formula & case & functional & remark & ¹¹⁵In NMR quadrupolar coupling parameter C_Q [MHz] \\
\hline
InGaZnO$_4$ quenched into the amorphous state at 270 K ps⁻¹ & In atom (bonded to 5 O at 2.09 to 2.20 Å), sample 6, generated by quenching, no defect introduced & r2SCAN with semicore states & such values missed their lab check, which had only other elements; a learned potential made the glass & 191 \\